At the GGA-PBEsol level, AuGa (P2$_1$/m) (at the lattice parameters of AuSn) (remark: doubtful) shows an average nearest-neighbor distance ⟨d$_{NN}$⟩ of 2.716 angstrom. According to r²SCAN+rVV10, SrPbSO$_6$ (P312) (at the lattice parameters of SrGeSO$_6$) has a calculated lowest direct bandgap of 3.483 eV. According to CAM-B3LYP, Sr4HfPbO8 (P2/m) has a compression modulus of 116 GPa. At the r²SCAN+SOC level, Cd$_4$Zn$_4$S$_7$Se (P3m1) shows an effective mass of electrons of 0.16 m₀. At the HSE level, ScZnAlO$_4$ (R3m) shows a calculated band gap of 5.07 eV. At the HISS+SOC level, Hf2Cu2Si2AsP (P4mm) shows a near-Fermi-level density of states (DOS, window half-width ≈ 0.2 eV) of 0.095 states/eV per atom. At the HSE06+D3 level, PtN$_2$O$_2$ (R$\bar{3}$m) (at 2 GPa) shows a volumetric change of -6.190 %. According to PBEsol+D3(BJ)+SOC, CsGaPH (P3m1) has an effective mass of electrons of 0.15 m₀.